First-principles data

## Sc3Te4 (Pbam, #55), iodine on the tellurium site (4-fold site), 1 in 16
DFT (PBEsol) results
substitution energy: -0.04 eV

## GaCr4 (I4/m, #87)
BLYP results
remark: doubtful: the average over energy may be far from the value at the Fermi level itself, and can even change the other way
density of states within about 0.4 eV of the Fermi level: 0.734 states/eV per atom